Task: estimate the GGA-PBEsol result for Fe2NiPt (Cmmm) (-3% biaxial strain parallel to (010)).
Answer: net magnetization 1.54 μB per atom

Task: estimate the GGA-PBE result for Al2InP3 (P3m1) (+3.6% [0001]/[1-100] shear strain).
Answer: hole conductivity effective mass (directional harmonic mean) 0.300 m0, strain energy E_s 3.200 meV atom⁻¹ and tangential stress 1.248 GPa

Q: What does PET-MAD-S 1.6 (machine-learned potential) give for GaAlAsSb (P3m1)?
A: The Hill-averaged shear modulus G_H is 32.57 GPa, the modulus of elasticity (Hill average) is 81.91 GPa, the elastic stiffness coefficient c11 is 99.89 GPa, the elastic stiffness coefficient c12 is 36.49 GPa, the elastic stiffness coefficient c13 is 27.05 GPa and the elastic stiffness coefficient c33 is 127.1 GPa.

Task: estimate the WC result for Ga3Al2P2Sb3 (Cm).
Answer: conduction-band effective mass 0.09 m0